{"compound": "Ti3TaNb4Ru8", "space_group": "P4mm, no. 99", "system": "P = 4 GPa", "method": "PET-OMat-S (machine-learned potential)", "volume [Å³ per atom]": 15.3}
{"compound": "Zr2N2O", "space_group": "I4/mmm, no. 139", "method": "r2SCAN", "remark": "doubtful", "hole mass (harmonic mean over directions) [m_e]": 0.671}